First-principles data

| compound | space group | case | functional | result |
|---|---|---|---|---|
| MoLa<sub>6</sub>O<sub>12</sub> | R-3 | at 6 GPa | DFT (r2SCAN) | lowest zone-centre optic mode frequency (negative when imaginary) 88.77 1/cm; average ε<sub>∞</sub> 4.651; n<sub>∞</sub> (orientational average) 2.156; optical birefringence (extraordinary minus ordinary) -0.072 |
| Zn<sub>2</sub>AuY<sub>3</sub> | P4/mmm | - | DFT-PBEsol | lowest zone-centre optic mode frequency (negative when imaginary) 65.49 1/cm; basal-plane resistivity due to electron-phonon scattering at 300 K 53.83 μΩ-cm; phonon-limited resistivity along the c axis at 300 K 82.59 μΩ-cm; dimensionless electron–phonon coupling λ<sub>el</sub>-ph 0.558; electron mean free path (EMFP) at 300 K 2.879 nm |
| ZnAl2SnN4 | Pm | - | DFT (r2SCAN) | lowest zone-centre optic mode frequency (negative when imaginary) 115.8 1/cm |
| OsV<sub>2</sub> | P-3m1 | - | DFT (r2SCAN) | lowest zone-centre optic mode frequency (negative when imaginary) 164.4 1/cm |
| CaGe | Cmcm | (001) biaxial strain, ε = -1.5% | DFT (r2SCAN) | lowest zone-centre optic mode frequency (negative when imaginary) 97.99 1/cm |
| Ni<sub>2</sub>ZrGe | P6<sub>3</sub>/mmc | - | DFT-PBEsol | lowest zone-centre optic mode frequency (negative when imaginary) 116.0 1/cm; basal-plane resistivity due to electron-phonon scattering at 300 K 24.19 μΩ-cm; phonon-limited resistivity along the c axis at 300 K 90.20 μΩ-cm; dimensionless electron–phonon coupling λ<sub>el</sub>-ph 0.389; electron mean free path (EMFP) at 300 K 5.682 nm |
| Ba<sub>4</sub>PN | P2/m | - | MACE-MPA-0 (machine-learned potential) | lowest zone-centre optic mode frequency (negative when imaginary) 24.26 1/cm |
| AlS (aluminium monosulfide) | Fmm2 | - | SevenNet-l3i5+D3(BJ) (machine-learned potential) | lowest zone-centre optic mode frequency (negative when imaginary) 71.85 1/cm |
| BSi<sub>2</sub>P | I-42d | at 4 GPa | vdW-DF3-opt1 | lowest zone-centre optic mode frequency (negative when imaginary) 195.4 1/cm |
| RuMn<sub>4</sub>Ta | F-43m | ε<sub>biax</sub> = +2% in the (111) plane, all other strains zero | DFT-PBEsol | lowest zone-centre optic mode frequency (negative when imaginary) 88.29 1/cm |
| Al<sub>5</sub>CoTa | P4/mmm | - | PET-OMat-S (machine-learned potential) | lowest zone-centre optic mode frequency (negative when imaginary) 137.3 1/cm |
| CrCa<sub>2</sub>SbO<sub>6</sub> | C2/m | - | DFT (r2SCAN) | lowest zone-centre optic mode frequency (negative when imaginary) 99.35 1/cm |
| ordered Zn<sub>0.5</sub>Cd<sub>0.5</sub>P<sub>2</sub> | Pc | - | DFT-PBEsol | lowest zone-centre optic mode frequency (negative when imaginary) 65.90 1/cm; average ε<sub>∞</sub> 10.27; n<sub>∞</sub> (orientational average) 3.204 |
| RaMg2SeS2 | Immm | - | DFT-PBEsol | lowest zone-centre optic mode frequency (negative when imaginary) 54.79 1/cm; average ε<sub>∞</sub> 5.474; n<sub>∞</sub> (orientational average) 2.340 |
| WCr2 | Fd-3m | - | DFT (r2SCAN) | lowest zone-centre optic mode frequency (negative when imaginary) 97.37 1/cm |
| rhombohedral diarsenic tritelluride | - | (0001) biaxial strain, ε = -0.8% | DFT (LDA) | lowest zone-centre optic mode frequency (negative when imaginary) 60.26 1/cm |
| wurtzite boron nitride | - | +2.25% [1-100]/[11-20] shear strain | MACE-MPA-0+D3(BJ) (machine-learned potential) | lowest zone-centre optic mode frequency (negative when imaginary) 484.1 1/cm |
| ordered Sb<sub>2</sub>S<sub>0.5</sub>Se<sub>2.5</sub> | C2/m | - | DFT-PBEsol | lowest zone-centre optic mode frequency (negative when imaginary) -54.24 1/cm |
| InAg<sub>2</sub>SrGe | Imm2 | - | DFT (r2SCAN) | lowest zone-centre optic mode frequency (negative when imaginary) 60.04 1/cm |
| ordered InPSTe<sub>2.5</sub>Se<sub>0.5</sub> | P1 | under uniaxial strain of +1% in the [010] direction, other dimensions fixed | DFT (r2SCAN) | lowest zone-centre optic mode frequency (negative when imaginary) 29.15 1/cm |
| AgAuCs<sub>4</sub>As<sub>2</sub> | C2/m | - | DFT (r2SCAN) | lowest zone-centre optic mode frequency (negative when imaginary) 35.25 1/cm |
| Al<sub>2</sub>InNAs<sub>2</sub> | Cm | - | DFT (r2SCAN) | lowest zone-centre optic mode frequency (negative when imaginary) 72.66 1/cm |
| Ba<sub>2</sub>CaWO<sub>6</sub> (barium calcium tungsten oxide) | C2/m | -1% strain applied along the [001] axis | DFT (r2SCAN) | lowest zone-centre optic mode frequency (negative when imaginary) -26.19 1/cm; average ε<sub>∞</sub> 4.180; n<sub>∞</sub> (orientational average) 2.045 |
| MgCN<sub>2</sub> (magnesium carbodiimide) | R-3m | - | DFT (r2SCAN) | lowest zone-centre optic mode frequency (negative when imaginary) 264.5 1/cm; lattice thermal conductivity at 300 K, averaged over x, y and z 27.81 W/mK; κ<sub>L</sub> (⊥ c, 300 K) 26.35 W/mK; κ<sub>L</sub> along the c axis at 300 K 30.71 W/mK; average lattice thermal conductivity of the isotopically pure crystal at 300 K 28.90 W/mK |